DFT results

Crystal & Symmetry & Functional & Result \\
\hline
SbBO$_{3}$ & No. 19 & r2SCAN+rVV10 & crystal density 4.65 g/cm³; signed distance to the hull of all other phases (positive above) 62 meV/atom; cohesive energy 5.50 eV per atom \\
LiMnFe$_{2}$S$_{4}$ & No. 121 & r²SCAN & crystal density 3.16 g/cm³; cohesive energy 4.12 eV per atom \\